DFT results

| crystal | space group | system | functional | remark | result |
|---|---|---|---|---|---|
| Sn4Ge3Si5 | Cm | neutral Ge vacancy (next to 3 Si and 1 Sn), 36-atom cell | r2SCAN | doubtful | net spin moment of the cell 0.222 μB; largest spin moment on one atom 0.038 μB |
| tetragonal Al2AsPO8 | #82 | - | PBEsol | - | mean electron effective mass 0.69 electron masses |
| orthorhombic chromium sulfide bromide (CrSBr) | #59 | two-dimensional crystal, 1 monolayer | r2SCAN+rVV10 | - | ionization potential 6.55 eV |
| rhombohedral MgCdSn2O6 | #146 | point defect Al_Cd, 1 in every 4 substituted | PBE | - | calculated widest gap near the Fermi level 1.683 eV; calculated gap between filled and empty levels 0.000 eV |
| tetragonal Cs2ClBr | #123 | point defect S_Br, doped with 25% sulfur and biaxially strained by +1.2% in the (001) plane | PBEsol | - | net spin moment of the cell 1 μB; largest spin moment on one atom 0.424 μB |
| Al5GaPN5 | Cm | - | PBEsol | - | hole mass (harmonic mean over directions) 0.722 m_e; energy of mixing from Ga6PN5 and Al6PN5 in the Cm structure -4.191 meV/atom |
| CaSrF4 | R-3m | (11-20) surface, 7.9 Å film | HSE06@PBE | - | calculated smallest direct gap 7.619 eV |
| rhombohedral GaAlPSb | #160 | - | PET-MAD-S 1.6 (machine-learned potential) | - | volume 24.8 Å³ per atom |
| Ge3SSeTe | Cm | (010) surface, 7.9 Å film | PBEsol | - | electron affinity 4.14 eV |
| monoclinic Ta7NbC2N2 | #6 | - | MS2 | doubtful: it includes the strain energy of another functional's geometry | formation energy -0.73 eV per atom |
| trigonal Ga2AlPAs2 | #156 | - | LDA | doubtful: it includes the strain energy of another functional's geometry | formation energy -0.41 eV per atom |
| rhombohedral sodium bismuth sulfide (NaBiS2) | #166 | (11-20) facet, slab thickness = 6.0 Å | PBEsol | - | surface energy 0.70 J/m² |